r²SCAN run on HfZr₅In₆ in Immm, No. 71 finished: mean interband ε2 from 800 to 2500 nm = 17
r²SCAN shifted to the HSE06 gap run on NaMgH₃ (sodium magnesium hydride) in Pnma, No. 62 finished: refractive index at long wavelengths = 1.79, electronic permittivity = 3.19, refractive index at 589 nm = 1.84, birefringence at long wavelengths = 0.001, birefringence at 589 nm = 0.001, Abbe number = 23